DFT results

| formula | system | functional | remark | reaction energy (from the separated reactants to the adsorbed products) [eV] |
|---|---|---|---|---|
| pristine (100) surface of TiN | reaction [C4H9S]* + InMe3 → Me* + [C4H9S]InMe2 (InMe3 = trimethylindium) at a full inhibitor layer of butanethiol (bound by BuSH → C4H9S* + ½ H2; 5.6 per nm²), less one molecule per cell,, cell footprint 1.78 nm² | rev-vdW-DF2//r2SCAN+rVV10 | not checked against measurements; in the adsorbed product the ligand only bridges to the surface; the reference layer relaxed to a lower form | 0.12 |